DFT results

When the (0001) surface of Ba3IrC3N3 (P63/m) (8.6 Å film) is calculated with DFT (r2SCAN), the computed energy band gap is 0.0 eV.